| Formula | Symmetry | Functional | Remark | Enthalpy of mixing ΔH_mix from the Im-3m end members Co5Al3 and Co5In3 [meV atom⁻¹] |
|---|---|---|---|---|
| Co5AlIn2 | I4/mmm | DFT (r2SCAN) | doubtful: the cell and its end members may not have kept one structure | 53.80 |